Calculated properties

crystal, space group, method, remark, result
SrGaAlS4, P4/nbm, DFT-LDA, doubtful: it includes the strain energy of another functional's geometry, E_f -1.42 eV/atom
La2Zn3, P-3m1, vdW-DF-cx, -, lowest zone-center optical phonon frequency (negative if imaginary) 82.77 cm^-1
SrCa2O3, Immm, DFT-LDA, -, average volume per atom 15.0 Å^3/atom
Sr3Sc2Cu2O5Se2, I4/mmm, DFT (PBEsol), -, E_f -2.46 eV/atom